{"formula": "HgZn2Te3", "sg": "#156", "xc": "DD-PBE0", "computed direct band gap [eV]": 0.768}
{"formula": "BaZnOSe", "sg": "#186", "xc": "DFT-HSE06", "computed direct band gap [eV]": 3.086}
{"formula": "Se4O9", "sg": "#148", "case": "-1% biaxial strain in the (0001) plane", "xc": "DD-PBE0", "computed direct band gap [eV]": 3.356}
{"formula": "CaMg7O8", "sg": "#156", "xc": "DFT-HSE06", "computed direct band gap [eV]": 5.017}